Calculated properties

compound	system	functional	mean bond distance around Be atoms in the domain interior [Å]	average bond length of Be at the domain wall [Å]	average Be bond length at the saddle point of domain-wall motion [Å]
the 180° domain wall on (11-20) in wurtzite BeO	the armchair inversion boundary, at +2% biaxial strain across the polar axis	r²SCAN+rVV10	1.661	1.655	1.650